{"formula": "Cs2Cu6S2TeSe", "sg": "Cm", "xc": "PET-OMAD-S (machine-learned potential)", "bulk modulus K [GPa]": 18}
{"formula": "Rb2Na4AsP", "sg": "Pmm2", "xc": "PET-MAD-S 1.6 (machine-learned potential)", "bulk modulus K [GPa]": 17}
{"formula": "ScMo2Al2In2", "sg": "Imm2", "xc": "HSE06", "bulk modulus K [GPa]": 135}
{"formula": "Sn2PbCs2Te4", "sg": "No. 12", "xc": "PBEsol", "bulk modulus K [GPa]": 20}
{"formula": "RuMoNbC", "sg": "No. 187", "xc": "PET-MAD-S 1.6 (machine-learned potential)", "bulk modulus K [GPa]": 260}
{"formula": "NiCu3Co16Ti4", "sg": "No. 215", "xc": "EAM (force field)", "bulk modulus K [GPa]": 153}
{"formula": "Ti3Zr2N5", "sg": "No. 71", "xc": "PBEsol", "bulk modulus K [GPa]": 279}
{"formula": "Zn4Cd2S2Te3Se", "sg": "No. 8", "xc": "PET-MAD-S 1.6 (machine-learned potential)", "bulk modulus K [GPa]": 52}
{"formula": "Ni5V", "sg": "No. 65", "xc": "PBEsol", "bulk modulus K [GPa]": 238}
{"formula": "In2Cu2Se3S", "sg": "No. 5", "xc": "PET-OMat-S (machine-learned potential)", "bulk modulus K [GPa]": 56}
{"formula": "InAlS3", "sg": "C2/m", "xc": "rVV10", "bulk modulus K [GPa]": 32}
{"formula": "HgS", "sg": "No. 62", "xc": "r2SCAN+D3(BJ)", "bulk modulus K [GPa]": 25, "experimental value": "HgS (cinnabar): bulk modulus 19.4 GPa (isothermal, powder XRD)"}